MnAg3Se4 in I-42m by MS1 => mean density of states in a window of roughly ±0.4 eV centred on EF 0.578 states/eV per atom, degree of spin polarisation around EF 42.77 %, largest atomic spin magnetic moment 3.455 μ_B
Au5In3 in Cmcm by HSE06 => mean density of states in a window of roughly ±0.4 eV centred on EF 0.286 states/eV per atom
Nb6WCN6 in P3m1 by HSE06 => mean density of states in a window of roughly ±0.4 eV centred on EF 0.092 states/eV per atom, Hill shear modulus 249.5 GPa, polycrystalline Young's modulus (Hill) 607.5 GPa, elastic tensor component C11 653.6 GPa, elastic tensor component C12 236.1 GPa, elastic tensor component C13 143.9 GPa
Zr3Au2Al in Fd-3m, Sc_Zr, site fraction 1/12 by r2SCAN => calculated E_LUMO − E_HOMO 0.000 eV
BaGeAs2 in I-42d, (110)-oriented surface, film thickness 13.2 Å by LDA => E_vac − E_VBM 4.04 eV
Ga3Al3Sb2PAs3 in Cm, (010)-oriented surface, film thickness 18.4 Å by HLE16 => E_vac − E_VBM 6.14 eV
Hf3Rh2CuGaAl2 in Amm2, (010) surface, 18.5 Å film by BEEF-vdW => work function φ 4.30 eV
Mg3Cd3S4Te2 in Pm, neutral V_Te (site 1 of 2), 48-site supercell, all Δμ = 0 relative to the elemental phases by r2SCAN+D4+SOC (remark: doubtful: it includes the strain energy of another functional's geometry) => defect formation energy 2.41 eV
HgGaAlTe4 in I-4, Ag_Hg, site fraction 1/5 by r2SCAN => cell length a 6.212 Å, unit cell dimension c 11.85 Å, mean distance between the dopant and its 4 nearest neighbours 2.774 Å, per-atom volume change ΔV/V0 -0.691 %
ScInS2, (11-20) thin film, thickness ≈ 7 Å, indices referred to the ordered cell, O substituted for the outermost S by HSE06 => calculated band gap 1.89 eV
Au3Cu in R-3m, (11-20)-oriented surface, film thickness 8.5 Å by HSEsol => work function φ 4.90 eV
Ti2NbSb, (110) thin film, thickness ≈ 10 Å, indices referred to the ordered cell, As substituted for the outermost Sb by PBEsol => work function φ 4.20 eV